r²SCAN predicts that the neutral gallium vacancy (V_Ga) (next to 4 P) in triclinic Al2Ga2NP3 [No. 1] (32 atoms per supercell) has an average outward displacement of the defect's nearest neighbors of -0.247 Å and a displacement d_max of the most displaced host atom of 0.368 Å.
r²SCAN gives a neutral Ca vacancy in SrCaMgPAs [Cmc21] (60-atom cell) an average outward displacement of the defect's nearest neighbors of -0.056 Å and a displacement d_max of the most displaced host atom of 0.543 Å.
r²SCAN gives the neutral gold vacancy (V_Au) (site 1 of 3) in trigonal Sn8Cu5Au3 [No. 156] (48 atoms per supercell) an average outward displacement of the defect's nearest neighbors of -0.123 Å and a displacement d_max of the most displaced host atom of 0.150 Å.
r²SCAN predicts that the neutral palladium vacancy (V_Pd) (site 2 of 2) in orthorhombic Sn2Cu3Pd3 [No. 25] (32 atoms per supercell) has an average outward displacement of the defect's nearest neighbors of -0.022 Å and a displacement d_max of the most displaced host atom of 0.165 Å.
r²SCAN gives a neutral Fr vacancy in Fr2NaTlF6 [Fm-3m] (40-atom cell) (remark: doubtful: the cell's symmetry or starting geometry may have kept it from a lower structure) an average outward displacement of the defect's nearest neighbors of 0.085 Å and a displacement d_max of the most displaced host atom of 0.089 Å.
r²SCAN gives a neutral molybdenum antisite on the vanadium site (Mo_V) in cubic AlMoV6 [No. 200] (32 atoms per supercell) an average outward displacement of the defect's nearest neighbors of 0.015 Å and a displacement d_max of the most displaced host atom of 0.034 Å.
r²SCAN predicts that a neutral Zr vacancy in Zr2PdNiCu2Ga2 [P-4m2] (32-atom cell) has an average outward displacement of the defect's nearest neighbors of -0.269 Å and a displacement d_max of the most displaced host atom of 1.064 Å.
r²SCAN predicts that a neutral C-on-Si antisite (4-fold site) in GeSi4C4Sn [Cm] (30-atom cell) has an average outward displacement of the defect's nearest neighbors of -0.216 Å and a displacement d_max of the most displaced host atom of 0.300 Å.